Simulation summary

ZnCdP₂S₆ (space group C2) by HSE => calculated band gap 3.14 eV